Computed values

Compound, Space group, Case, Method, Result
MgIn2Se2S2, #166, -, r²SCAN+rVV10, mass density 4.43 g/cc; E_hull (compound itself excluded from the hull) 9 meV atom⁻¹; cohesive energy 3.65 eV atom⁻¹
double perovskite Ca2AlNbO6, -, -, r²SCAN+rVV10, mass density 4.48 g/cc; E_hull (compound itself excluded from the hull) -34 meV atom⁻¹; cohesive energy 6.55 eV atom⁻¹
KBiO2, #15, -, r²SCAN+rVV10, mass density 6.31 g/cc; E_hull (compound itself excluded from the hull) -46 meV atom⁻¹; cohesive energy 3.84 eV atom⁻¹
Ta3Ga2C, #213, -, DFT-r2SCAN, mass density 13.28 g/cc; cohesive energy 6.64 eV atom⁻¹; electronic density of states at the Fermi level N(EF) 0.236 per eV per atom
PrSbO4, #14, -, DFT-r2SCAN, mass density 6.68 g/cc; E_hull (compound itself excluded from the hull) -54 meV atom⁻¹
LiNi4Zn3, #47, -, DFT-r2SCAN, mass density 8.01 g/cc; E_hull (compound itself excluded from the hull) 26 meV atom⁻¹; cohesive energy 3.24 eV atom⁻¹; electronic density of states at the Fermi level N(EF) 0.29 per eV per atom
SrLaZnRuO6, P21, -, DFT-r2SCAN, mass density 6.55 g/cc; E_hull (compound itself excluded from the hull) -16 meV atom⁻¹; cohesive energy 5.45 eV atom⁻¹
sodium iron trifluoride, #63, -, r²SCAN+U, mass density 3.85 g/cc; E_hull (compound itself excluded from the hull) 5 meV atom⁻¹
Sb4(TeO4)(PO4)3, Cm, -, vdW-DF-cx, mass density 4.64 g/cc; E_hull (compound itself excluded from the hull) 102 meV atom⁻¹
Cu(C5H3O2N2)(N3), C2/c, -, r²SCAN+rVV10, mass density 2.17 g/cc; E_hull (compound itself excluded from the hull) 315 meV atom⁻¹; cohesive energy 5.05 eV atom⁻¹
Zn2Si2SbAs3, C2, -, r²SCAN+rVV10, mass density 4.89 g/cc; E_hull (compound itself excluded from the hull) 30 meV atom⁻¹; cohesive energy 3.30 eV atom⁻¹
ScTi, #57, spin-restricted, r²SCAN+rVV10, mass density 3.67 g/cc; cohesive energy 4.51 eV atom⁻¹; electronic density of states at the Fermi level N(EF) 1.061 per eV per atom
Zr3PdGa3, #63, -, DFT-r2SCAN, mass density 7.59 g/cc; E_hull (compound itself excluded from the hull) 69 meV atom⁻¹; cohesive energy 4.94 eV atom⁻¹; electronic density of states at the Fermi level N(EF) 0.86 per eV per atom
CaZrNi2As2, P-3m1, -, DFT-r2SCAN, mass density 6.30 g/cc; E_hull (compound itself excluded from the hull) -21 meV atom⁻¹; cohesive energy 4.77 eV atom⁻¹; electronic density of states at the Fermi level N(EF) 0.37 per eV per atom
CaCrTeO6, #149, -, r²SCAN+rVV10, mass density 4.71 g/cc; E_hull (compound itself excluded from the hull) 17 meV atom⁻¹; cohesive energy 4.94 eV atom⁻¹
MgHf2, #139, -, DFT-r2SCAN, mass density 9.31 g/cc; E_hull (compound itself excluded from the hull) 18 meV atom⁻¹; cohesive energy 4.80 eV atom⁻¹; electronic density of states at the Fermi level N(EF) 0.43 per eV per atom
W4Re, #69, -, DFT-r2SCAN, mass density 19.55 g/cc; cohesive energy 7.82 eV atom⁻¹; electronic density of states at the Fermi level N(EF) 0.64 per eV per atom
SmNb2N4, Cmcm, -, DFT-r2SCAN, mass density 7.74 g/cc; E_hull (compound itself excluded from the hull) -79 meV atom⁻¹; electronic density of states at the Fermi level N(EF) 0.18 per eV per atom
ZnMnTeO6, #163, -, r²SCAN+U, mass density 5.92 g/cc; E_hull (compound itself excluded from the hull) -12 meV atom⁻¹
He2Ba2CuScO4, #123, -, DFT-r2SCAN, mass density 5.26 g/cc; E_hull (compound itself excluded from the hull) 216 meV atom⁻¹; cohesive energy 4.36 eV atom⁻¹
LuMgCrS4, Imma, -, DFT-r2SCAN, mass density 4.26 g/cc; E_hull (compound itself excluded from the hull) 50 meV atom⁻¹; cohesive energy 4.70 eV atom⁻¹
Ni4Ta2O9, #165, -, r²SCAN+U, mass density 7.73 g/cc; E_hull (compound itself excluded from the hull) 17 meV atom⁻¹
EuYIn, #194, -, DFT-r2SCAN, mass density 6.53 g/cc; E_hull (compound itself excluded from the hull) 9 meV atom⁻¹; cohesive energy 3.38 eV atom⁻¹; electronic density of states at the Fermi level N(EF) 0.48 per eV per atom
LaNi2Si, #166, -, DFT-r2SCAN, mass density 6.80 g/cc; E_hull (compound itself excluded from the hull) -13 meV atom⁻¹; cohesive energy 5.14 eV atom⁻¹; electronic density of states at the Fermi level N(EF) 0.57 per eV per atom